- La4CuAl [P21/m]: r2SCAN average Bader volume per La atom 28.4 Å³, average Bader volume per Cu atom 28.8 Å³, average Bader volume per Al atom 33.9 Å³
- La$_{2}$RuIn [Amm2]: r2SCAN average Bader volume per La atom 25.9 Å³, average Bader volume per Ru atom 27.3 Å³, average Bader volume per In atom 32.3 Å³
- Ca6Te5 [C2/m]: r²SCAN+rVV10 average Bader volume per Ca atom 16.9 Å³, average Bader volume per Te atom 49.8 Å³
- La$_{2}$AuAs$_{2}$O [C2/m]: r2SCAN average Bader volume per La atom 20.8 Å³, average Bader volume per Au atom 25.8 Å³, average Bader volume per As atom 26.5 Å³, average Bader volume per O atom 14.3 Å³
- AuSbTe [P2$_{1}$/c]: r²SCAN+rVV10 average Bader volume per Au atom 25.7 Å³, average Bader volume per Sb atom 28.2 Å³, average Bader volume per Te atom 33.8 Å³
- Ni$_{3}$Mn(PO$_{4}$)$_{4}$ [Pm]: r²SCAN+U average Bader volume per Ni atom 8.2 Å³, average Bader volume per Mn atom 7.1 Å³, average Bader volume per P atom 2.8 Å³, average Bader volume per O atom 13.2 Å³
- barium carbonate [R3m]: r2SCAN average Bader volume per Ba atom 24.4 Å³, average Bader volume per C atom 3.5 Å³, average Bader volume per O atom 15.7 Å³
- CaPbGeCl$_{6}$ [P4$_{2}$nm]: r²SCAN+rVV10 average Bader volume per Ca atom 13.3 Å³, average Bader volume per Pb atom 24.2 Å³, average Bader volume per Ge atom 16.5 Å³, average Bader volume per Cl atom 34.2 Å³